| Crystal | Space group | Case | Method | Remark | Result |
|---|---|---|---|---|---|
| monoclinic zirconia | P2₁/c | complex formed by a Mg-for-Zr substitution and a Cl-for-O substitution, charge -2, spin 1/2, on the O site with 3 Zr at a mean 2.09 Å, about C1 symmetry, nucleus: Zr with 7 O at 2.05 to 2.29 Å, 3.29 Å from the atom with the most spin | PBEsol on HSE06 geometries | not checked against measurements | quadrupole coupling eQVzz/h of ⁹¹Zr -20.1 MHz |
| nickel germanide | Pnma | structure type MnP, b < a < c, shear plane (010), shear direction [100], all other σij = 0 | RPBE | - | true shear stress (at 17.5% shear strain) 11.3 GPa; true shear stress (at 18.4% shear strain) 11.2 GPa; true shear stress (at 19.2% shear strain) 10.8 GPa; true shear stress (at 21% shear strain) 2.28 GPa |
| titanium monosilicide | Pnma | vacancy-mediated W diffusion, substituting for Ti, with an Ti vacancy partner, cell setting b < c < a, rich conditions bounded by the elemental phases or by spontaneous vacancy formation, other compounds neglected | RPBE on r²SCAN geometries | the same calculation in r2SCAN missed its lab check; diffusion in real samples may be far faster | activation energy of diffusion with equilibrium vacancies (Ti-rich) 6.62 eV; activation energy of diffusion with equilibrium vacancies (Si-rich) 5.15 eV |
| amorphous multicomponent oxide with In, Ga and Zn cations in a mole ratio of 2:1:3 | - | Zn atom (bonded to 5 O at 2.00 to 2.37 Å), quenched structure 7, no defects | HSE06 on r²SCAN geometries | such values missed their lab check; a learned potential made the glass | quadrupole coupling C_Q of ⁶⁷Zn -16.7 MHz |
| hexagonal lanthanum oxide | - | complex formed by a Zr-for-La substitution and a Hf-for-La substitution, energetically preferred configuration in each charge state | HSE06 | not checked against measurements | change in formation energy at a hydrostatic volume change of -1.5% (charge +2, Fermi level at the valence band top) -100 meV; change in formation energy at a hydrostatic volume change of +1.5% (charge +2, Fermi level at the valence band top) 78 meV; change in formation energy at -2% biaxial strain in the (001) plane (charge +2, Fermi level at the valence band top) -500 meV; change in formation energy at +2% biaxial strain in the (001) plane (charge +2, Fermi level at the valence band top) 538 meV; change in formation energy at -1% strain under uniaxial stress along [100] in the most favourable orientation (charge +2, Fermi level at the valence band top) -18 meV; change in formation energy at +1% strain under uniaxial stress along [100] in the most favourable orientation (charge +2, Fermi level at the valence band top) -1 meV |
| antimony telluride | - | primary Te recoil, tetradymite structure, PKA bonded to 3 Sb, 140-atom supercell at 0 K, r2SCAN+rVV10 lattice constants, recoil direction [0.68 -1 0.32 0.05], 28° off the nearest bond direction, impact parameter 1.2 Å to the Te atom 4.1 Å ahead, single trajectory at a PKA energy of 18.8 eV | r²SCAN molecular dynamics | - | distance of the struck atom from its site (at 885 fs) 3.62 Å |
| amorphous multicomponent oxide with In, Ga and Zn cations in a mole ratio of 1:1:2 | - | Zn atom (bonded to 4 O; 3.20 Å from the defect) at interstitial H (charge -1; as H on metal; nearest metals Zn at 1.8 Å, Zn at 1.8 Å, Zn at 2.5 Å, Zn at 2.7 Å and In at 3.0 Å) | LAK on r²SCAN geometries | such values missed their lab check; a learned potential made the glass; usually not the lowest form at this charge | quadrupole coupling C_Q of ⁶⁷Zn 43.2 MHz |
| low-cristobalite SiO₂ (101) facet terminated by single silanols at 4.9/nm² | - | C atom (in C2H7GaN; bonded to 3 H and C) of the adsorbed product of the step O-GaEt2* + NH3 → O-GaEt(NH2)* + C2H6 (earlier: GaEt3 binds at O-H and loses Et as C2H6), coverage 0.61 × 10¹⁴ cm⁻² | HSE06 ΔSCF on r²SCAN+rVV10 geometries | its lab check passed, but had no case like this; the product may have lower forms | core-level C 1s binding energy (from the vacuum level of the adsorbate-free surface, calibrated to one measured line) 290.33 eV |
| silicon-I | - | complex formed by a substitutional Zn dopant and a substitutional Pt dopant, charge -1, spin 1/2, about Cs symmetry, nucleus: Si with 4 Si at 2.35 to 2.36 Å, 3.92 Å from the atom with the most spin, mean of 2 alike | PBEsol on HSE06 geometries | sensitive to the k-mesh | net spin on the atom (in its Voronoi cell) 0.017 electrons |
| bare Rh(111) | - | band of the antisymmetric N-C stretch of CH3 bonded to N (mixed with the rock of CH3 bonded to N; the higher in wavenumber of 2 such; one mode per cell) at the reacting site before the step NMe2* + H* → HNMe2 (earlier: HNMe2 dissociates at a bond to H), 1.0 nm² cell | PBEsol | not checked against measurements | infrared intensity (per cell, field normal to the surface) 0.0 km/mol |
| reaction SiHCl₃* → SiHCl₂* + Cl* on Si-terminated TaSi₂(101̄2) precovered with 3.9 N(CH₃)₂ per nm² | - | 1.53 nm² of surface per periodic cell | RPBE//rev-vdW-DF2 | not checked against measurements; the layer rearranges into a higher form than its reference, and a lower one may exist | reaction energy (each species adsorbed separately) 1.45 eV |
| aqueous [VOCl₂(H₂O)₃] + e⁻ = [VCl₂(OH)₂(H₂O)₂]⁻ | - | - | r²SCAN-D4/SMD//B3LYP-D4 with no outer waters and a literature proton hydration energy | the same calculation in ωB97M-V/SMD missed its lab check; the method's mean absolute error on like measurements is 0.26 V | standard reduction potential vs SHE -0.38 V |
| SiH2(NHtBu)2 adsorbed on fluorinated rutile SnO2(110), with 4.7 terminal F and 4.7 bridging F per nm² | - | not dissociated, surface concentration 0.58E14 cm-2 | r²SCAN+rVV10 | the gap nearly closes, so it's sensitive to the cell and method; at best metastable, as a reacted form is lower in r2SCAN+rVV10 | nonlocal dispersion term of the adsorption energy -0.52 eV |
| vapor-phase oxidative addition (OA) step RuH₂(PF₃)₃ + SiH₂Cl₂ → RuH₂(SiH₂Cl)Cl(PF₃)₃ | - | - | PBE0-D3(BJ)//ωB97X-D3(BJ) | the same calculation in ωB97M-V missed its lab check on activation energies | activation enthalpy at 298 K (from separated reactants, singlet path) -34.0 kJ/mol |
| SiHCl₃* → SiHCl₂* + Cl* elementary reaction on Si-terminated IrSi ((011) facet, axes b < a < c) with an Si precoverage of 7.6 per nm² | - | 1.57 nm² of surface per periodic cell | harmonic transition-state theory on RPBE//rev-vdW-DF2 | the saddle is mainly another motion than the bond's breaking; the reactant is unbound in this method, so this means little | log10 of the forward rate constant in s⁻¹ (200 °C) 6.5; log10 of the forward rate constant in s⁻¹ (300 °C) 7.5; log10 of the forward rate constant in s⁻¹ (400 °C) 8.2 |
| reaction cyclo[C(CH3)(Si)CHCHCHCH]* → (MeCp)* + Si* on Sc/Si-terminated ScSi(010) (axes c < a < b) | - | - | harmonic transition-state theory on rev-vdW-DF2 | this method missed its lab check on barriers | log10 of the forward rate constant in s⁻¹ (200 °C) 10.7; log10 of the forward rate constant in s⁻¹ (300 °C) 11.0; log10 of the forward rate constant in s⁻¹ (400 °C) 11.2; log10 of the backward rate constant in s⁻¹ (300 °C, per site at unit coverages) -2.9 |
| substitutional Se on the S site in a freestanding puckered SnS monolayer | - | - | r²SCAN+rVV10 | not checked against measurements | formation energy when neutral (from solid Se and α-S) 0.15 eV |
| F diffusion along a Σ9 symmetric tilt grain boundary in bcc Mo with (114) boundary plane and [11̄0] tilt axis | - | - | PBEsol | the same calculation in r2SCAN missed its lab check | energy of the substitutional F above the most stable state of F there 0.95 eV; energy of the interstitial F above the most stable state of F there 0.00 eV |
| amorphous In-Zn oxide (In:Zn = 2:1) | - | O atom (bonded to 4 In at 2.13 to 2.48 Å), defect-free, quenched sample 8 | HSE06 on r²SCAN geometries | such values missed their lab check; a learned potential made the glass | quadrupole coupling C_Q of ¹⁷O 3.85 MHz |
| (101̄1)-oriented vanadium disilicide surface | P6₂22 | C40 structure, 16.7 Å slab, relaxed in the 1×1 cell, a corrugated cut whose sides interlock by 0.03 Å, with Si outermost on both sides, for the V atom 1.57 Å below the outermost atom | r2SCAN | r2SCAN probably overstates the clean faces' magnetism | outward displacement from the bulk site 0.00 Å; lateral displacement from the bulk site 0.03 Å; Bader charge 0.86 e; shortest V-Si distance 2.441 Å |
| adsorbate-free Cu(111) | - | C atom (in C6H5CoO; bonded to O and Co, and to Cu of the surface) of the adsorbed product of the step CoCp(CO)2 → Co(C5H5)(CO)* + CO*, coverage 1.14 × 10¹⁴ cm⁻² | r²SCAN ΔSCF on r²SCAN+rVV10 geometries | its lab check passed, but had no case like this; not fully relaxed in its magnetic state; the product may have lower forms | core-level C 1s binding energy (from the Fermi level, calibrated to one measured line) 285.70 eV |
| bare RuO2(110) | - | ordered monolayer of the sulfonic acid C12H26O3S (R-SO3H → RSO3* + H*, R = dodecyl, H* on a surface anion) | BEEF-vdW on rev-vdW-DF2 geometries | not checked against measurements; r2SCAN+rVV10's magnetism here may be an artefact; a small difference, which magnifies errors; at one density or more, without spin, though the layer may be magnetic | reaction energy per added molecule (on going from 2.55 to 3.40 per nm², negative if favourable) -1.2 eV |
| tungsten interstitial in amorphous SiO₂ | - | q = +2, midgap Fermi level, mean over the most stable site in each supercell | PBEsol on r²SCAN geometries | not checked against measurements; a learned potential made the glass; this method may prefer other sites | solution energy (against bulk W) 7.45 eV; solution energy (against a free W atom) -1.69 eV |
| tin-doped ZrO₂ in the polar Pca2_1 phase, Sn on 6.25% of cation sites | - | (111) epitaxial film, -2% biaxial strain, alloy modeled by one Zr₃₀Sn₂O₆₄ SQS | r²SCAN+rVV10 | - | mean Bader charge of Sn 2.61 e; mean Bader charge of Zr 2.69 e; mean Bader charge of O -1.34 e |
| tantalum aluminum carbide (Ta₂AlC) | P6₃/mmc | N at a vacancy trap on the Ta sublattice, 3 Al and 1 Ta around the N atom, energy to form the vacancy counted, N₂ gas as the N source, removed Ta placed in a pure Ta reservoir | r2SCAN | not checked against measurements; a site further from the vacancy may bind it more | solution energy (without zero-point energy) 2.42 eV; solution energy (with zero-point energy) 2.45 eV |
| the gas-phase oxidative addition Mo(C6H6)(CO)2 + CH3OH → MoH(C6H6)(CH3O)(CO)2 | - | - | ωB97M-V//ωB97X-D3(BJ) | - | Eckart tunneling factor at the highest transition state (100 °C) 2.1; Eckart tunneling factor at the highest transition state (200 °C) 1.6; Eckart tunneling factor at the highest transition state (300 °C) 1.4; Eckart tunneling factor at the highest transition state (400 °C) 1.2 |
| V at an Ta site in a-TaC | - | average over sites | r2SCAN | not checked against measurements; a learned potential made the glass; some hops differ from the host atom's; sites were chosen for an easy hop of the host's atom | binding energy to a neighbouring Ta vacancy (positive if they attract) -0.15 eV; activation energy of the vacancy hop relative to Ta's own (barrier difference less binding) -0.33 eV |
| zinc-blende gallium antimonide | - | Ag-for-Ga substitution | r²SCAN+rVV10 | - | distance from the Ag atom to its nearest neighbour, Sb (charge -1) 2.63 Å; displacement of the Ag atom from the lattice site (charge -1) 0.02 Å; distance from the Ag atom to its nearest neighbour, Sb (charge -2) 2.62 Å; displacement of the Ag atom from the lattice site (charge -2) 0.01 Å |
| amorphous Al2O3 with 7.2 OH per nm² | - | surface O atom (bonded to 2 Al, and to Zn of the adsorbate; 2.2 Å below the adsorbate-free surface's top heavy atom) beside the adsorbed product of the step O-H* + ZnEt2 → O-ZnEt* + C2H6, coverage 0.90 per nm² | r²SCAN ΔSCF on r²SCAN+rVV10 geometries | its lab check passed, but had no case like this; one small patch, and a learned potential made the glass; the surface is metastable, as it has a lower form; the product may have lower forms | core-level O 1s binding energy (from the vacuum level of the adsorbate-free surface, calibrated to one measured line) 536.12 eV; core-level O 1s binding-energy shift (relative to the substrate's own line) 0.09 eV; initial-state part of the O 1s shift (relative to the substrate's own line) 0.32 eV; final-state (screening) part of the O 1s shift (relative to the substrate's own line) -0.23 eV |
| a-Ga₂O₃ | - | Ga atom (bonded to 5 O; 3.79 Å from the defect) at interstitial H (charge +1; as a hydroxyl; nearest metals Ga at 2.3 Å, Ga at 2.3 Å, Ga at 2.5 Å, Ga at 2.5 Å and Ga at 3.1 Å) | LAK on r²SCAN geometries | such values missed their lab check; a learned potential made the glass | quadrupole coupling C_Q of ⁷¹Ga 7.9 MHz |
| polar orthorhombic (Pca21) ZrO2 with Al on 6.25% of the cation sites and compensating vacancies on 1.56% of the O sites, with the dopants filling adjacent cation planes in turn, normal to the polar phase's c axis | - | stress-free, Zr30Al2O63 cell, uniform polarization reversal with oxygen crossing the cation planes, through Pbcm | HSE06 on r²SCAN+rVV10 geometries | not checked against measurements | switching barrier 135.1 meV per formula unit |
| amorphous multicomponent oxide with In, Ga and Zn cations in a mole ratio of 3:1:2 | - | In atom (bonded to 5 O; to 6 O without the defect; 2.65 Å from the defect) at interstitial H (charge +1; as a hydroxyl; nearest metals Ga at 2.3 Å, In at 2.7 Å, In at 2.7 Å, In at 2.9 Å and In at 2.9 Å) | r2SCAN | not checked against measurements; a learned potential made the glass; includes a lasting rearrangement of the glass; without the cell's charged background, about 0.2 eV higher per unit of positive charge; with the core hole its sign may differ | initial-state In 1s binding-energy shift (relative to its element's mean in the defect-free film) 0.01 eV; initial-state In 1s binding-energy shift (relative to the same atom without the defect) 0.08 eV |